Simulation summary

When a mercury atom occupying a silicon lattice site (Hg_Si) in beta-silicon nitride (total magnetization (μB): 2 for q = 0, 1 for q = -1) is calculated with r2SCAN (remark: such values missed their lab check), the effective harmonic phonon energy of the q = 0 potential energy curve in the 0/-1 configuration coordinate diagram is 36 meV, the relaxation energy in charge state -1, from the equilibrium geometry of charge state 0 is 0.51 eV, the Huang–Rhys factor in charge state -1, starting from the geometry of charge state 0 is 9.1, the effective harmonic phonon energy of the q = -1 potential energy curve in the 0/-1 configuration coordinate diagram is 41 meV and the 0 K emission peak width (FWHM) for capture of a CBM electron by the 0 charge state is 0.46 eV.

We ran HSE06 on a titanium atom occupying a hafnium lattice site (Ti_Hf) in monoclinic hafnium oxide (total magnetization (μB): 1 for q = +1, 0 for q = 0) (remark: such values missed their lab check) and found that its effective harmonic phonon energy of the q = +1 potential energy curve in the +1/0 configuration coordinate diagram is 30 meV, its relaxation energy in charge state 0, from the equilibrium geometry of charge state +1 is 1.30 eV, its Huang–Rhys factor in charge state 0, starting from the geometry of charge state +1 is 34, its effective harmonic phonon energy of the q = 0 potential energy curve in the +1/0 configuration coordinate diagram is 33 meV and its 0 K emission peak width (FWHM) for capture of a CBM electron by the +1 charge state is 0.56 eV.